Simulation summary

When the Rh_Co defect in Co₂La (Fd3̄m) (25% Rh doping) is calculated with PBEsol (remark: doubtful), the density of states within about 0.4 eV of the Fermi level is 1.125 states/eV per atom, the spin polarisation near the Fermi level is -41.05 % and the net spin moment of the cell is 1.804 μB.
When the Ru_Fe defect in FePt₂Ti (P4/mmm) (on 1 of 8 sublattice sites) is calculated with PBEsol, the density of states within about 0.4 eV of the Fermi level is 0.574 states/eV per atom, the spin polarisation near the Fermi level is -61.23 %, the net spin moment of the cell is 14.82 μB and the largest spin moment on one atom is 2.423 μB.
We ran PBEsol on ordered Zr₀.₂₅Ti₀.₇₅Si₀.₈₇₅Ge₀.₁₂₅ (Cm) and found that its density of states within about 0.4 eV of the Fermi level is 0.393 states/eV per atom.
When the V_Sn⁰ defect (site 2 of 3) in SSe₉Sn₃Ti₂ (P1) (supercell size: 30 atoms) is calculated with LDA, the density of states within about 0.4 eV of the Fermi level is 0.425 states/eV per atom.
We ran r²SCAN on the V_O⁰ defect in CoO₃Pd (R3̄) (supercell size: 40 atoms) and found that its density of states within about 0.4 eV of the Fermi level is 0.611 states/eV per atom.
We ran MS1 on the Cd_Mg defect in In₇Mg (Fm3̄m) (on 1 of 4 sublattice sites) (remark: doubtful) and found that its density of states within about 0.4 eV of the Fermi level is 0.498 states/eV per atom.
We ran r2SCAN+rVV10 on the Rh_Ti defect in Cr₂Ti (Fd3̄m) (on 1 of 8 sublattice sites) and found that its density of states within about 0.4 eV of the Fermi level is 0.801 states/eV per atom.
We ran SOGGA on the V_C⁰ defect (next to 3 Mo and 1 Si) in C₃MoSi₂ (P6₃mc) (supercell size: 48 atoms) and found that its density of states within about 0.4 eV of the Fermi level is 0.333 states/eV per atom.